{"compound": "N on O's site near the interface of amorphous Al2O3 on bixbyite In2O3(001)", "system": "7.2 Å into the bixbyite In2O3 from interface 1", "method": "HISS", "remark": "one site in one model; shallow levels aren't counted; includes a wider rearrangement of the stack", "thermodynamically stable charge state q at EF = Ev of bixbyite In₂O₃ [e]": 3, "equilibrium charge state (EF at the CBM of bixbyite-type In₂O₃) [e]": -1}